Calculated properties

When In3(PO4)2 in I-43d is calculated with evGW0, the calculated bandgap is 5.6 eV.
We ran r2SCAN+rVV10 on CsRh28Te4 in P4/mmm and found that its mean atomic volume is 18 Å³ per atom.
When Mg4Rh6PtAs6 in Im-3m is calculated with r2SCAN, the bulk modulus is 145 GPa.
We ran the study of adsorption in BEEF-vdW (on RPBE's structures) on the (10-11) surface of gamma2-Mn5Al8 in R3m and found that its BEEF-vdW ensemble uncertainty in the H adsorption energy is 0.11 eV, its BEEF-vdW ensemble uncertainty in the S adsorption energy is 0.20 eV and its Bayesian error estimate (BEEF-vdW) for the difference in hydrogen and sulfur adsorption energies is 0.18 eV.
We ran HSE06 on PtTi2O6 in P-31m and found that its calculated minimum vertical gap between the valence and conduction bands is 2.43 eV and its calculated Eg (with SOC) is 1.78 eV.
When PbBi5O7(NO3)4F in P1 (no spin) is calculated with optB86b-vdW, the ΔHf is -0.9 eV per atom.
When murdochite-type Mg6MnO8 is calculated with r2SCAN+U, the largest atomic magnetic moment is 2.65 μ_B, the net magnetization is 0.00 T and the ferromagnetic stabilization energy relative to the lowest competing magnetic order is -2 meV per magnetic atom.
When NaF2 in Pnnm is calculated with r2SCAN+rVV10, the ρ is 2.57 g cm⁻³, the E_compound − E_competing phases is 41 meV per atom and the cohesive energy is 2.95 eV per atom.
When the C15 NaAu2 (211) surface is calculated with r2SCAN, the surface energy σ is 0.8 J/m2.
We ran r2SCAN on MgHfF6 in R-3 and found that its ρ is 4.38 g cm⁻³, its E_compound − E_competing phases is -10 meV per atom and its cohesive energy is 5.66 eV per atom.
When Li2ZnF4 in P4122 is calculated with HSE06, the calculated bandgap is 7.7 eV.
We ran r2SCAN on TiRu3Ga3 in Cmcm and found that its ρ is 9.54 g cm⁻³, its E_compound − E_competing phases is 25 meV per atom, its cohesive energy is 5.14 eV per atom and its total DOS at the Fermi energy is 0.39 per eV per atom.